Calculations on an oxygen vacancy adjacent to substitutional chlorine on the oxygen site in baddeleyite (ZrO2) (charge -2, spin 1/2, on the O site with 4 Zr at a mean 2.21 Å and the O site with 3 Zr at a mean 2.09 Å, about C1 symmetry, nucleus: Zr with 7 O at 2.06 to 2.25 Å, 3.44 Å from the atom with the most spin) with r2SCAN on HSE06 geometries (remark: hardly checked against measurements for such a metal; the orbital term is left out, and may be large; the isotropic part lacks core polarization; in a test radical the isotropic part was over 25% off the all-electron value) yield an axial hyperfine parameter b of ⁹¹Zr (defined by A∥ = a + 2b) of 0.33 MHz.

Calculations on an oxygen vacancy adjacent to substitutional fluorine on the oxygen site in ordered Hf0.5Zr0.5O2 (#7) (polar orthorhombic phase, Hf and Zr in alternate (001) planes, charge 0, spin 1/2, on the O site with 2 Hf and 1 Zr at a mean 2.11 Å and the O site with 2 Hf and 2 Zr at a mean 2.19 Å, about C1 symmetry, nucleus: Zr with 6 O at 2.05 to 2.27 Å, 3.53 Å from the atom with the most spin) with r2SCAN on HSE06 geometries (remark: hardly checked against measurements for such a metal; the orbital term is left out, and may be large; the isotropic part lacks core polarization; in a test radical the isotropic part was over 25% off the all-electron value) yield an axial hyperfine parameter b of ⁹¹Zr (defined by A∥ = a + 2b) of -5.55 MHz.